DFT results

## V-Co-Ir compound VCo$_{2}$Ir (P4/mmm, no. 123), 193Ir Mössbauer spectrum
DFT (r2SCAN) results
Mössbauer quadrupole splitting of iridium: -1.29 mm/s
electric field gradient V$_{zz}$ at Ir: -8.36 ×10²¹ V/m²
EFG asymmetry (Ir): 0.00

## gallium selenide (Ga$_{7}$Se$_{10}$) (R32, no. 155)
r2SCAN with spin–orbit coupling results
remark: The holes are so heavy that they may hop rather than move in bands, which the calculation assumes
intrinsic carrier concentration n$_{i}$ at T = 900 K: 1.8e+15 cm^-3

## silver manganese bromide (AgMn$_{2}$Br$_{6}$) (P$\bar{3}$1m, no. 162)
DFT (r2SCAN) results
Curie temperature T$_{C}$: 200 K
mean-field estimate of the ordering temperature: 215 K
Weiss temperature θ$_{W}$: 215 K
total magnon bandwidth W$_{mag}$: 32 meV
spin-wave stiffness constant D: 303 meV Å²
A$_{ex}$: 4.7 pJ/m

## monoclinic dibarium magnesium disilicate, missing O atom, Wyckoff site 8f, x = 0.2, y = 0.16, z = 0.77, optimal growth conditions for forming this defect
r2SCAN with HSE06 band edges results
remark: further charges may be stable
ΔH$_{f}$ (E$_{F}$ = E$_{VBM}$ + E$_{g}$/2): 0.90 eV